Simulation summary

Task: estimate the DFT-LDA result for PbGeSi16C2 (Cm, no. 8) (remark: doubtful: it includes the strain energy of another functional's geometry).
Answer: ΔH_mix relative to GeSi8C (R3m) and PbSi8C (R3m) -4.354 meV per atom